formula, symmetry, case, functional, result
InB2Al2P5, "C2221, orthorhombic", -, vdW-DF-C09, calculated band gap 0.51 eV
Pt7MnSi2, "I4/mmm, tetragonal", -3% axial strain in the [001] direction, DFT (PBEsol), atomic volume 14.9 Å^3/atom
Mo4Al2Nb3, "P-3m1, trigonal", -3% axial strain in the [1-100] direction, DFT (r2SCAN), atomic volume 16.2 Å^3/atom
SrLi2O2, "P-3m1, trigonal", -, hybrid DFT (HSE06), calculated band gap 5.81 eV
W2O5, "C2/c, monoclinic", -3% biaxial strain parallel to (001), AM05, atomic volume 11.4 Å^3/atom
PtZnF6, "P-31c, trigonal", -, DFT (LDA), calculated band gap 1.94 eV
ordered MoGe0.75Sn0.25, "Amm2, orthorhombic", under an applied pressure of 1 GPa, LAK, density of electronic states g(E) within roughly 0.2 eV on either side of the Fermi level 0.699 states/eV per atom
C3H12GaN, "R3m, rhombohedral", under an applied pressure of 4 GPa, r2SCAN+D3(BJ), calculated minimum vertical band gap 6.093 eV
ordered Zr0.5Ti1.5B, "P-1, triclinic", -0.75% biaxial strain parallel to (100), DFT (r2SCAN), calculated band gap 0.00 eV
Zr2Ni3Si4, P-3m1, -, SCAN, calculated band gap 0.00 eV
BiAlPd6, "Amm2, orthorhombic", -, PET-OMat-S (machine-learned potential), formation energy -0.44 eV per atom
Ti7TaN4, "P3m1, trigonal", -, HSE12s, atomic volume 12.2 Å^3/atom